compound; space group; system; method; electron affinity [eV]
tetragonal barium tungstate (1 1 0); I4₁/amd; 11.3 Å thick film; DFT (PBE); 2.4
trigonal In₂NP (112̄0); P3m1; 5.7 Å thick film; PBE+D3(BJ); 4.6